Calculated properties

trigonal As24KSc28Te8 [P-3m1] / r²SCAN+rVV10 / ρ: 4.74 g/cm3 / signed distance to the hull of all other phases (positive above): 38 meV/atom / cohesive energy Ec: 4.99 eV per atom / electronic DOS g(EF): 0.19 per eV per atom
rhombohedral MoN3Sm [R3c] / HSE06 hybrid DFT / ρ: 7.70 g/cm3 / signed distance to the hull of all other phases (positive above): 62 meV/atom
cubic H12La3Pd4 [Im-3m] / r2SCAN meta-GGA / B0: 99 GPa
Y4Ga2O9 [P21/c] / HSE06 hybrid DFT / calculated min. direct gap: 5.33 eV / calculated band-gap energy (incl. SOC): 5.33 eV
cubic ordered Hg0.25Cd0.75S [P-43m], Ag interstitial defect (Ag_i) / r²SCAN+rVV10 / relaxation volume of one Ag interstitial: 20.3 Å^3 / Ag-induced change in net cell magnetic moment (one atom added): 0.00 Bohr magnetons
InBF4 [Pnma] / r2SCAN meta-GGA / formation energy per atom: -2.72 eV per atom
orthorhombic Pd13Tl3 [Amm2] / r2SCAN meta-GGA / elastic shear modulus: 37 GPa / Young's modulus E: 103 GPa
cubic La4Te3Zn [Pm-3m] / r²SCAN+rVV10 / volume per atom: 33.1 Å³ per atom
monoclinic As12Nd11Se11 [Pm] / r²SCAN+rVV10 / volume per atom: 24.0 Å³ per atom
orthorhombic F32Mg10RuZn5 [Pmmm], H interstitial defect (H_i) / r²SCAN, against HSE06's band edges / acceptor charge transition level referenced to the VBM: 0.40 eV / deepest defect transition level, from the nearer of the VBM and CBM: 0.40 eV / formation energy of interstitial H⁺ with the Fermi level at the valence band maximum: 1.75 eV
triclinic AlGeO28Si7Y7 [P1] / PBE0 / volume per atom: 12.6 Å³ per atom
orthorhombic Nb2Se4Sr [Pmmn] / HSE06 hybrid DFT / calculated min. direct gap: 1.21 eV / calculated band-gap energy (incl. SOC): 1.06 eV
rhombohedral AsNaTe [R-3] / HSE06 hybrid DFT / calculated energy gap: 1.60 eV
monoclinic Al3C3La2Zr4 [C2/m], (100) surface / r2SCAN meta-GGA / specific surface energy: 1.60 J/m^2
tetragonal CaPbTe2 [I4_1/amd] / r²SCAN+rVV10 / elastic shear modulus: 25 GPa / Young's modulus E: 64 GPa
trigonal AlZn2 [P-3m1] / DFT (PBEsol) / volume per atom: 14.8 Å³ per atom